crystal & symmetry & system & theory & remark & integrated spin density summed over all C sites [electrons] & integrated spin density summed over all F sites [electrons] & integrated spin density summed over all Sc sites [electrons] & integrated spin density summed over all Si sites [electrons] \\
\hline
4H-SiC & P63mc & Sc on Si's site next to interstitial F, 4H polytype, charge -1, spin 1/2, on the quasi-cubic site of Si, about C1 symmetry & PBEsol on HSE06 geometries & this charge is never the stable one & 0.81 & 0.02 & 0.10 & 0.07 \\